Q: What does GGA-PBEsol give for a neutral Zr-on-Al antisite in Zr5AlSb3 (space group P63/mcm) (36-atom cell, from the pure elements)?
A: The energy of formation is 2.40 eV.

Q: What does DFT-LDA give for the neutral Se vacancy (6-fold site) in HfSe5 (space group Cmcm) (hafnium-rich, 36 atoms/cell) (remark: doubtful: it includes the strain energy of another functional's geometry)?
A: The energy of formation is 0.97 eV.